DFT results

IrRuLa₆ (R3̄) by r2SCAN meta-GGA → Vzz(La) -7.35 ×10²¹ V/m², η of the EFG at La 0.31, magnitude of the La quadrupole coupling constant 36.6 MHz, highest La NQR frequency 7.77 MHz, Vzz(Ru) 0.25 ×10²¹ V/m², η of the EFG at Ru 0.00
AuAg₅Te₆ (C2/m) by r²SCAN+rVV10 → spectral reflectance R(λ) at 450 nm 21 %, spectral reflectance R(λ) at 550 nm 56 %, spectral reflectance R(λ) at 633 nm 80 %, spectral reflectance R(λ) at 650 nm 82 %
SnCe₂Br₈ (C2/m), Mössbauer hyperfine parameters of 119Sn by r²SCAN+rVV10 → isomer shift at Sn nuclei (CaSnO₃ or SnO₂ standard) 4.23 mm/s, ΔEQ(Sn) -0.52 mm/s, Vzz(Sn) 6.21 ×10²¹ V/m², η of the EFG at Sn 0.11
Zr3NbMn8 (Cm) by r2SCAN meta-GGA → Nb local moment -0.72 μ_B